First-principles data

Calculations on Ta2Nb2Cr6CoNi in P2/m with SevenNet-l3i5 (machine-learned potential) yield an E_mix (ref. TaNbCr3Co and TaNbCr3Ni, both P2/m) of 0.157 meV per atom.